DFT results

a-HfO₂/Ti₃Bi interface by r2SCAN meta-GGA (remark: a learned potential made the glass; this method failed a lab check: effective work function on HfO₂) => effective work function 3.420 eV
Ni4B3 on 6H-SiC(000-1) by r2SCAN meta-GGA => areal energy density of the interface 1.80 J/m²
Ag(111) on a WSi-terminated W₅Si₃(110) substrate by r2SCAN+rVV10 => ideal work of separation 2.74 J/m², interfacial work of adhesion (bounded above by 2γ of the metal) 2.48 J/m², wetting angle θ 0 °, interface spacing 2.08 angstrom
a-ZrO₂/largely disordered LaY interface, interfacial oxygen 7 nm⁻² by r2SCAN with HSE06 band edges (remark: a learned potential made the glass; doubtful) => p-SBH 4.436 eV
amorphous Sc2O3 on GaN by dielectric-dependent PBE0 (remark: a learned potential made the glass) => calculated forbidden gap width of the dielectric 5.777 eV
R3̄m KPrO₂(0001)/P6₃22 SrTa₄O₁₁(112̄0) stack by r2SCAN+rVV10 with HSE06 band edges (remark: 4f levels left out) => valence-band offset (film minus the substrate) 1.85 eV, conduction-band offset (film minus the substrate) 1.97 eV
P6₃/m Nb₃Se₄(101̄0)/Pm3̄m LaPd₃(110) by r2SCAN+rVV10 => ideal work of separation 1.78 J/m², shortest distance across the interface 2.57 angstrom, work function of the film minus that of the substrate 0.22 eV
two-layer CrOCl slab by r2SCAN+rVV10 => W_sep 0.237 J/m², tangential stiffness 20.1 GPa/nm, van der Waals gap (nucleus to nucleus) 2.659 angstrom
AgRe on amorphous HfO2 by r2SCAN meta-GGA (remark: a learned potential made the glass) => vacuum work function of the electrode cleaved from the insulator 3.988 eV, unrelaxed work of separation 0.698 J/m²
AlP/AlAsP (P fraction 0.8125) heterojunction on a (001) GaP substrate by HSE06+SOC => conduction-band offset (second layer minus the first layer) 0.003 eV, valence-band offset (first layer minus the second layer) -0.178 eV, calculated band gap of the first layer 2.204 eV, calculated band gap of the second layer 2.029 eV
Nb5Si3 on Si(001), with segregated P by r2SCAN with HSE06 band edges (remark: this method failed its lab check) => n-SBH 0.41 eV, p-SBH 0.71 eV
Bi(0001)/ML SnSe₂ junction by r2SCAN+rVV10 => unrelaxed work of separation W_sep 0.353 J/m², interface distance d 3.114 angstrom, contact work function 4.048 eV, change in E_vac after adding the 2D layer 1.105 eV